* ZnWN2 in R3m: DFT-r2SCAN B<sub>0</sub> 288 GPa
* hexagonal-diamond Ge: DFT-r2SCAN magnetic moment 0.0 μB/atom
* Ti<sub>2</sub>V<sub>4</sub>CoAl<sub>3</sub> in R-3m: DFT-PBEsol modulus of rigidity 26 GPa, E 73 GPa
* Cr<sub>2</sub>InAs<sub>3</sub> in P-6m2: r2SCAN+rVV10 formation energy per atom -0.3 eV per atom
* AlPO<sub>4</sub> in P2<sub>1</sub>: DD-RSH-CAM theoretical energy gap 9.1 eV; vs measured: AlPO4 (phase not stated): optical gap = 8.1 eV
* BeIn<sub>2</sub>Si<sub>5</sub>S<sub>12</sub> in P1: DFT-r2SCAN B<sub>0</sub> 28 GPa
* MgSO<sub>3</sub>·5H<sub>2</sub>O in P1: r2SCAN+rVV10 V/N 8 Å³ per atom
* La<sub>2</sub>ZnNiS<sub>5</sub> in P2<sub>1</sub>: r2SCAN+rVV10 magnetic moment 0.0 μB/atom
* Lu2TeO6 in Aea2, no spin: DFT-r2SCAN crystallographic density D<sub>x</sub> 8.40 g/cc, cohesion energy 5.76 eV per atom
* Si3As16 in I-42d: DFT-HSE06 theoretical energy gap 2.5 eV
* VCu<sub>3</sub>P<sub>2</sub> in Pmc2<sub>1</sub>: r2SCAN+rVV10 crystallographic density D<sub>x</sub> 6.41 g/cc, energy relative to competing phases 146 meV/atom, cohesion energy 4.29 eV per atom, DOS(E<sub>F</sub>) 0.28 per eV per atom
* Cu<sub>15</sub>Ga<sub>2</sub>Sb<sub>3</sub> in P3, NM calculation: r2SCAN+rVV10 crystallographic density D<sub>x</sub> 7.52 g/cc, cohesion energy 3.76 eV per atom, DOS(E<sub>F</sub>) 0.301 per eV per atom